At the r²SCAN level, NbF3 [#87] shows a crystallographic density D_x of 3.78 g/cc and an atomization energy per atom of 5.30 eV atom⁻¹. Experimentally, NbF3 (Pm-3m) has a density of 4.02 g/cm³. According to r2SCAN+U, Ni2CoMoO6 [#2] has a mean atomic volume of 10 Å³/atom.